Calculated properties

When a Ga atom (neighbours O at 1.84, 1.86, 1.88 and 1.89 Å; nearest metal Ga at 3.14 Å; 4.95 Å from the defect) at an O vacancy with one H 3.0 Å away (charge 0; as a hydroxyl; the missing O was bonded to 1 In and 2 Ga; the metals nearest to the vacant site are Ga at 1.4 Å, In at 1.7 Å, Ga at 1.7 Å, Ga at 3.3 Å and Ga at 3.4 Å) in a-In–Ga–Zn–O with cation ratio In:Ga:Zn = 1:4:1 is calculated with HSE06 on r²SCAN geometries (remark: a learned potential made the glass; it may ionize in a larger cell), the s-like net spin within the atom's PAW radius is 0.011 electrons, the p-electron spin moment of the atom within its PAW sphere is 0.007 electrons and the d spin density integrated over the atom's PAW sphere is 0.001 electrons.
When Zn at the Ir(111)‖3C-SiC(111) coincidence interface, SiC being Si-terminated (one solute atom per 0.77 nm², with SiC strained 1.9% and 1.9% to fit a 4:3 surface-cell match at 30° rotation) is calculated with DFT (r2SCAN) (remark: this method missed its lab check; an idealized interface, with no sites tried inside the SiC; the conductor would break within itself first), the free-surface minus interface segregation energy per solute atom (Rice-Wang, negative = embrittling), with the solute on the Ir fracture surface is -0.10 eV and the change in work of separation per unit area (solute on the Ir fracture surface) is -0.02 J/m².